DFT results

formula; space group; functional; result
NbRu2Ti(2 2 1) slab; Fm-3m; r2SCAN+rVV10; E_surf 2.83 J/m2
ErIn(BO3)2; R-3; DFT-r2SCAN; "shear modulus 71 GPa; Young's modulus 186 GPa"